Crystal & Space group & Method & Result \\
\hline
SrIrIn3 & P21/m & r2SCAN & L* value 79; a* -1; CIE 1976 b* coordinate 6; chroma C* 6 \\
Ag$_6$NiBr$_{12}$ & R-3 & r²SCAN+U+rVV10 & single-crystal elastic constant C15 1.6 GPa \\
SrPdIn$_3$ & I4mm & r2SCAN & calculated E$_{gap}$ 0.0 eV \\
Zr$_4$SnSiC$_2$ & P-6m2 & r2SCAN & L* value 75; a* 1; CIE 1976 b* coordinate -1; chroma C* 1 \\